First-principles data

HfO2 (Pca21) by PBE with spin-orbit coupling → band gap with spin-orbit coupling in PBE 4.37 eV [experiment: HfO2 (phase not stated): band gap 5.5 eV (bulk)]